Calculated properties

Formula & Symmetry & System & Theory & Result \\
\hline
MgSe$_2$(101) & Pnnm, #58 & - & DFT (r2SCAN) & valence band maximum below the vacuum level 5.7 eV \\
HgZnSe$_2$ & Pna2$_1$, #33 & wavelength: 670, thickness: 2500, diameter: 30, bias: 5, gap: HSE06, bands: semilocal & HSE06, with r2SCAN's spin-orbit correction & calculated bandgap of the photodiode absorber 0.91 eV \\
Mg$_2$CuAgSb$_2$ & I$\bar{4}$c2, #120 & - & r2SCAN+rVV10 & V/N 21 Å3/atom \\
TiBe$_2$Si$_2$ & I4/mmm, #139 & - & DFT (PBEsol) & calculated density 3.27 g/cm³; decomposition energy ΔE$_d$ (compound minus competing phases) 319 meV/atom; N(E$_F$) 0.45 per eV per atom \\